{"formula": "amorphous InGaZnO4 of low density (5.24 g/cm³)", "case": "O atom (neighbours Ga at 1.84 Å (which has 4 O), Ga at 1.89 Å (4 O), Zn at 2.01 Å (5 O); 2.53 Å from the defect) at an O vacancy holding one H (charge -1; as H on metal; the missing O was bonded to 2 In and 1 Ga; nearest metals In at 1.6 Å, In at 2.0 Å, In at 2.9 Å, In at 3.5 Å and Ga at 3.5 Å)", "xc": "LAK on r2SCAN geometries", "remark": "such values missed their lab check; a learned potential made the glass; metals trap two of the electrons, and in HSE06 such forms are almost never as stable as charge +1", "oxygen-17 quadrupolar coupling C_Q [MHz]": 4.42, "electric field gradient asymmetry parameter": 0.40}
{"formula": "freestanding (011)-oriented HfO₂ thin film 8 cation layers thick, cut from the ferroelectric orthorhombic Pca2_1 phase", "case": "c as the polar axis, uptake of 3 HF per surface in a 37 Å² cell", "xc": "r2SCAN+rVV10", "remark": "not checked against measurements; includes the effect of the field from its faces' net charge", "surface excess energy per unit area relative to the parent crystal and gaseous HF at 0 K, averaged over both sides [J/m²]": -0.651, "formation energy relative to monoclinic P21/c bulk and gas-phase HF at 0 K [meV per cation]": -143.9}
{"formula": "TiSi₂", "sg": "No. 63", "case": "Ni_Si defect, Si (4c), 1NN: Si, 2.51 Å", "xc": "RPBE", "remark": "not checked against measurements", "ΔEf relative to the most stable Ni site (Ti-rich limit set by E_f = 0 for a native defect) [eV]": 0.00, "ΔEf relative to the most stable Ni site (Si-rich limit set by E_f = 0 for a native defect) [eV]": 0.25, "formation energy relative to the most stable Ni site, at the midpoint of the chemical potential range [eV]": 0.00}
{"formula": "rocksalt-structured ZnO with substitutional Mg at a cation fraction of 16.7%", "case": "cell and ions relaxed to zero stress, single Zn₄₀Mg₈O₄₈ SQS cell", "xc": "HSE06 on r2SCAN+rVV10 geometries", "remark": "the same calculation in r2SCAN+rVV10 missed its lab check", "energy above the wurtzite phase [meV per formula unit]": 191.1}
{"formula": "amorphous mixed oxide of indium, gallium and zinc in the atomic proportions 2:1:1", "case": "O atom (bonded to 2 In, 1 Ga and 1 Zn at 1.94 to 2.23 Å), quenched structure 4, no defects", "xc": "DFT-r2SCAN", "remark": "such values missed their lab check; a learned potential made the glass", "oxygen-17 quadrupolar coupling C_Q [MHz]": 1.96, "electric field gradient asymmetry parameter": 0.50}
{"formula": "HF-facilitated reaction of water with SiH(SiH₃)₂-SiH₃ (a silicon cluster model) that breaks the Si–Si bond in aqueous solution", "case": "microsolvated by 3 additional H2O, c(etchant) = 1 mol/L, direct path without an adduct", "xc": "ωB97M-V/C-PCM//B3LYP-D4", "remark": "this method missed its lab check; the change with temperature is unreliable", "log10 of the Eyring rate constant per bond (s⁻¹) at 80 °C and 1 M etchant": -13.3}
{"formula": "a-Si₃N₄ with an areal density of 4.3 per nm² for NH₂ and 4.3 per nm² for NH", "case": "reaction C11H19O2* + H2 → Hthd + H* at a full inhibitor layer of 2,2,6,6-tetramethyl-3,5-heptanedione (enol) (bound by Hthd + NH2* → C11H19O2* + NH3; 1.7 per nm²), cell footprint 1.16 nm², gas pressure set to 10 Pa", "xc": "transition-state theory on optB88-vdW//r2SCAN+rVV10", "remark": "r2SCAN+rVV10 missed its lab check on layers' densities and losses; crowded by its periodic images; its edge-sharing tetrahedra may be unusually reactive; one patch of a glass that a learned potential made; the slab has a lower form", "lg(r_net / s⁻¹) per site, competing pathways excluded, T = 150 °C": -22.0, "lg(r_net / s⁻¹) per site, competing pathways excluded, T = 250 °C": -17.4, "lg(r_net / s⁻¹) per site, competing pathways excluded, T = 350 °C": -14.3, "lg(r_net / s⁻¹) per site, competing pathways excluded, T = 450 °C": -12.0}
{"formula": "Al at the Cu Σ11 (113) symmetric tilt GB with [1-10] tilt axis (fcc)", "case": "Γ = 1/0.85 atoms/nm²", "xc": "DFT-r2SCAN", "remark": "only its sign was checked against measurements", "Rice-Wang change in work of separation per solute atom, solute at its most stable site on either fracture surface (negative if embrittling) [eV]": 0.02, "Δ(2γ_int), solute at its most stable site on either fracture surface [J/m²]": 0.00}
{"formula": "N_O defect in amorphous In₂O₃", "case": "on a threefold-coordinated O site with In neighbors at 2.09, 2.14 and 2.17 Å in the pristine host", "xc": "DFT-HSE06", "remark": "a learned potential made the glass; not checked against measurements, and a related check on crystals missed; the RPA puts such levels lower in energy; one site in one model", "(−/+) thermodynamic transition level below the conduction band edge [eV]": -0.15}
{"formula": "zinc blende ZnO", "case": "stress-free", "xc": "HSE06 on r2SCAN+rVV10 geometries", "remark": "not checked against measurements", "energy above the wurtzite phase [meV per formula unit]": 22.9}
{"formula": "amorphous SiO2 with 4.1 OH per nm²", "case": "H2O adsorbed on a full inhibitor layer of bis(dimethylamino)dimethylsilane (bound by SiMe2(NMe2)2 + H* → SiC4H12N* + C2H7N; 2.1 per nm²), 1.45 nm² cell", "xc": "rev-vdW-DF2//r2SCAN+rVV10", "remark": "r2SCAN+rVV10 missed its lab check on layers' densities and losses; one patch of a glass that a learned potential made; the slab has a lower form", "adsorption energy of the intact molecule, negative when bound [eV]": -0.63}
{"formula": "elementary step BHCl* + * → BH* + Cl* on Rh(111)", "xc": "harmonic transition-state theory on optB88-vdW//rev-vdW-DF2", "remark": "the same calculation in rev-vdW-DF2 missed its lab check on barriers", "log10 kf(200 °C) in s⁻¹": 11.2, "log10 kf(300 °C) in s⁻¹": 11.4, "log10 kf(400 °C) in s⁻¹": 11.6, "log10 of the reverse rate constant in s⁻¹ at 300 °C, per site at unit coverages": 5.0}
{"formula": "cleavage of the Sc(NH₂)–NH₂ bond in gas-phase Sc(NH₂)₂", "xc": "B2GP-PLYP-D3(BJ)//ωB97X-D3(BJ)", "remark": "not checked against measurements; spin-contaminated", "0 K bond dissociation energy [eV]": 3.95}
{"formula": "an isolated pair of neutral Au and Pb atoms", "case": "lowest electronic state found, relative to the separate atoms", "xc": "scalar-relativistic ωB97M-V", "remark": "not checked against measurements; lacks spin-orbit coupling, which matters here", "interaction energy ΔE_int at 1.2 Å [eV]": 168.7, "interaction energy ΔE_int at 1.3 Å [eV]": 110.6, "interaction energy ΔE_int at 1.4 Å [eV]": 71.78, "interaction energy ΔE_int at 1.5 Å [eV]": 46.42, "interaction energy ΔE_int at 1.6 Å [eV]": 29.23, "interaction energy ΔE_int at 1.8 Å [eV]": 10.51}
{"formula": "polar orthorhombic (Pca21) HfO2 with Zn on 9.38% of the cation sites and compensating vacancies on 4.69% of the O sites", "case": "stress-free, one quasi-random Hf29Zn3O61 cell, single domain, axis 1 the long one and 3 along the polarization as counted from fluorite", "xc": "DFT (LDA)", "remark": "not checked against measurements", "piezoelectric modulus e33 [C/m²]": -1.08, "piezoelectric modulus e31 [C/m²]": -0.08, "piezoelectric modulus e32 [C/m²]": -1.02, "piezoelectric modulus e15 [C/m²]": 0.27, "piezoelectric modulus e24 [C/m²]": 0.83}
{"formula": "RhSi thermal ALD (Rh(acac)3/purge/SiH₂Cl₂/purge) on Si-terminated MnP-type RhSi(011) in the b < a < c setting", "case": "doses: 10 Pa for 2 s then 100 Pa for 10 s, with 5 s purges, acac: acetylacetonate", "xc": "a mean-field microkinetic model on rev-vdW-DF2 (worse than guessing on published processes)", "remark": "this model missed its lab check; growth from the precursor alone may be false; the model has no sink for the precursor's carbon, so any that stays limits growth; some by-products' volatility is assumed; no growth of RhSi, with solid C favoured; that may be false, as this functional puts deposition too far uphill; not yet steady", "net GPC (Rh, 200 °C) [atoms/nm²]": 0.00, "net GPC (Si, 200 °C) [atoms/nm²]": 0.00}
{"formula": "wurtzite AlN co-doped with Zn (25% of cation sites) and Ti (25% of cation sites)", "case": "zero stress, single Al₂₄Zn₁₂Ti₁₂N₄₈ SQS, lowest-energy unconstrained switching path found, 48 f.u. reversed", "xc": "DFT-r2SCAN", "remark": "not checked against measurements; may be too low", "ferroelectric switching barrier [meV per formula unit]": 74.5}
{"formula": "OH-terminated α-Al₂O₃(0001) with a bridging-OH coverage of 15.3 per nm²", "case": "reaction O-AlMe2* + O3 → O-AlMe(CH2-OOOH)* (oxidant's insertion; following O-H* + AlMe3 → O-AlMe2* + CH4; the grafted Al is bonded to one O and one OH of the surface), A = 1.37 nm² per surface cell", "xc": "rev-vdW-DF2//r2SCAN+rVV10", "remark": "not checked against measurements; a higher saddle may lie on the way; an electron probably moves on adsorption; its electronic state is in doubt; one determinant describes ozone poorly; the surface has already gained unpaired spins", "transition-state energy relative to the adsorbed state [eV]": 0.97, "max(Ej − Ei) over all states i and later states j of the reaction path [eV]": 1.05}
{"formula": "one Pt atom on free-standing graphene with a single C vacancy", "case": "where it lands", "xc": "r2SCAN+rVV10", "Bader charge of Pt [e]": 0.30, "Hirshfeld spin moment of Pt [μB]": 0.00, "N↑ − N↓ [μB]": 0, "d_min(Pt–C) [Å]": 1.92}
{"formula": "amorphous mixed oxide of indium, gallium and zinc in the atomic proportions 3:1:1", "case": "O atom (of a hydroxyl; neighbours In at 2.07 Å (which has 5 O), In at 2.26 Å (7 O); H at 0.983 Å; 0.98 Å from the defect) at interstitial H (charge -1; as a hydroxyl; nearest metals In at 2.4 Å, In at 2.5 Å, In at 2.9 Å, Ga at 2.9 Å and Ga at 3.3 Å)", "xc": "LAK ΔSCF on r2SCAN geometries", "remark": "a learned potential made the glass; metals trap two of the electrons, and in HSE06 such forms are almost never as stable as charge +1; without the cell's charged background, about 0.2 eV higher per unit of positive charge", "O 1s core-level shift (CLS) from the mean O binding energy in the pristine film [eV]": 0.58}
{"formula": "ZnTe", "case": "Ti_Zn defect", "xc": "r2SCAN+rVV10 with HSE06 band edges", "remark": "spin-orbit coupling matters here, and is left out; less sure for a partly filled d or f shell; this method missed its lab check", "(0/+) thermodynamic transition level above the valence band edge [eV]": 0.79, "(0/+) thermodynamic transition level below the conduction band edge [eV]": 1.53}
{"formula": "(100)-oriented Si₀.₅Ge₀.₅ with a 2×1 surface whose dimer atoms each carry one H", "case": "etch step (*Ge)2(*GeH)SiH + H2O(g) → (*Ge)(*GeH)SiH(OH) + *GeH (H2O breaking the Si-Ge back bond), central Si with r(Si–H) = 1.49 Å and r(Si–Ge) = 2.38, 2.39, 2.45 Å before reaction, scissile bond 2.39 Å, A_cell = 1.22 nm²", "xc": "transition-state theory on HSE06-D3(BJ)//r2SCAN+rVV10 with a ωB97M-V cluster correction", "remark": "r2SCAN+rVV10 missed its lab check on barriers; one random arrangement of the alloy", "log10 of the reaction rate per free site in s⁻¹ from the gas phase at 1 Torr and 25 °C": -19.3, "log10 of the reaction rate per free site in s⁻¹ from the gas phase at 1 Torr and 250 °C": -10.1, "log10 of the reaction rate per free site in s⁻¹ from the gas phase at 1 Torr and 600 °C": -5.1, "log10 of the rate constant in s⁻¹ for passage from the adsorbed state through the TS at 25 °C": -14.1, "log10 of the rate constant in s⁻¹ for passage from the adsorbed state through the TS at 250 °C": -3.7}
{"formula": "gas-phase dissociative electron attachment e⁻ + Ge(NHMe)(NEtMe) → Ge(NEtMe)⁻ + NHMe", "xc": "PBE0-D3(BJ)//ωB97X-D3(BJ)", "remark": "not checked against measurements; a ground state's spin is unsure", "0 K thermochemical threshold energy [eV]": 2.77}
{"formula": "gaseous AlCl2Br", "xc": "PBE0-D3(BJ)", "electric dipole moment [D]": 0.25, "energy of the highest-lying occupied molecular orbital [eV]": -8.96, "computed E_LUMO − E_HOMO [eV]": 7.39, "ZPVE [kJ mol⁻¹]": 11.6, "standard molar entropy at 298 K [J/(mol K)]": 334, "harmonic frequency of the mode with the highest IR intensity [1/cm]": 564}
{"formula": "MoOCl₃ adsorbed on tetragonal MoSi₂(110) with mixed Mo/Si termination", "xc": "detailed balance with unit sticking on optB88-vdW//rev-vdW-DF2", "remark": "the same calculation in rev-vdW-DF2 missed its lab check on binding energies", "log10 of the desorption rate constant in s⁻¹ at 200 °C": -28.3, "log10 of the desorption rate constant in s⁻¹ at 300 °C": -20.0, "log10 of the desorption rate constant in s⁻¹ at 400 °C": -14.2}
{"formula": "Al(C2H5)3 adsorbed on Al-terminated θ-CuAl2(001) precovered with 1.1 dmap per nm²", "case": "1.83 nm² cell, dmap: 1-dimethylamino-2-propoxide", "xc": "optB88-vdW//rev-vdW-DF2", "remark": "the same calculation in rev-vdW-DF2 missed its lab check on clean surfaces; it may split as it lands; the clean surface's cell may differ in width", "adsorption energy difference from the bare surface (positive if weaker) [eV]": -0.22}
{"formula": "reactant complex of the gas-phase reaction Hf(CH3O)3Cp + SiF(OH)(OSiH3)2 → Hf(OSiF(OSiH3)2)(CH3O)3 + CpH", "case": "singlet; second reactant: a molecular model of a silanol beside a fluoride; surface modeled: silica", "xc": "ωB97X-D3(BJ)", "Hf-C internuclear distance for the bond broken in going from reactants to products [Å]": 2.48, "hafnium-carbon bond order from Mayer analysis for the bond that the reaction breaks": 1.78, "H-O internuclear distance for the bond broken in going from reactants to products [Å]": 0.99, "hydrogen-oxygen bond order from Mayer analysis for the bond that the reaction breaks": 0.86, "Hf–O distance (bond formed in the reaction) [Å]": 3.55, "Hf–O Mayer BO (bond made in the reaction)": 0.06}
{"formula": "the reaction CH2C* → CH2* + C* on Al-terminated RuAl(100)", "xc": "r2SCAN+rVV10//rev-vdW-DF2", "remark": "not checked against measurements", "reaction energy relative to isolated adsorbed species, without coadsorbate interactions [eV]": 0.80}
{"formula": "MeSO3H adsorbed on Si(100)-(2×1), with one Cl on each dimer atom", "case": "coverage 0.85 per nm², intact", "xc": "r2SCAN+rVV10", "smallest interatomic distance between non-bonded adsorbate O and surface Cl atoms [Å]": 3.16, "largest Δd(S-O) on adsorption [Å]": 0.010}
{"formula": "the reaction SiBr3* → SiBr2* + Br* on Mo(110)", "xc": "optB88-vdW//rev-vdW-DF2", "remark": "not checked against measurements", "reaction energy relative to isolated adsorbed species, without coadsorbate interactions [eV]": -1.82}
{"formula": "polar orthorhombic (space group No. 29) Hf₀.₅Zr₀.₅O₂ with Y on 6.25% of cation sites, compensating V_O on 1.56% and uncompensated V_O on 1.56% of O sites", "case": "0 GPa, Hf₁₅Zr₁₅Y₂O₆₂ quasirandom supercell, single configuration, single domain, 1-axis on the long axis, 3-axis on the polarization vector as defined from cubic fluorite", "xc": "DFT-r2SCAN", "remark": "not checked against measurements", "piezoelectric modulus e33 [C/m²]": -1.39, "piezoelectric modulus e31 [C/m²]": -1.52, "piezoelectric modulus e32 [C/m²]": -1.54, "piezoelectric modulus e15 [C/m²]": -0.26, "piezoelectric modulus e24 [C/m²]": 0.58}
{"formula": "gaseous CoI3", "case": "name: cobalt triiodide", "xc": "ωB97M-V//ωB97X-D3(BJ)", "remark": "not checked against measurements; unsure, as CCSD(T) disagrees; not a one-electron transition, so may not be a spectrum's first strong band; probably a little low, as the bonds to iodine come out too short", "vertical EA [eV]": 4.35, "vertical detachment energy of the anion [eV]": 4.82}